First-principles data

| crystal | system | method | remark | log10 of the forward rate constant from the adsorbed state (s⁻¹) at 250 °C |
|---|---|---|---|---|
| amorphous SiO₂ film surface with an areal OH density of 4.1/nm² | reaction Mo(CO)6 → Mo(CO)5* + CO at a full inhibitor layer of methanesulfonic acid (bound by MeSO3H + OH* → CH3SO3* + H2O; 3.4 per nm²), A = 1.45 nm², P = 10 Pa | transition-state theory on optB88-vdW//r2SCAN+rVV10 | not checked against measurements; one patch of a glass that a learned potential made; the slab has a lower form; with estimated vibrations | -7.0 |